Simulation summary

DFT-r2SCAN gives Cs₂Ni₃Sn₅Bi₂ [P6/mmm] a magnetization M of 0.00 Bohr magnetons per atom.
DFT-r2SCAN gives Na6Bi2Cl [P63/mcm] (no spin) a ρ of 3.81 g/cm3, a cohesive energy per atom of 2.01 eV/atom and a density of states at the Fermi level of 0.147 per eV per atom.
DFT-r2SCAN gives Mg₃Sc₂Si₃O₁₂ [Pnma] a ρ of 3.25 g/cm3, an energy relative to competing phases of 18 meV per atom and a cohesive energy per atom of 6.32 eV/atom.
r2SCAN+U+rVV10 predicts that BiMnF₈ [Imm2] has a volume of 13.5 Å3/atom.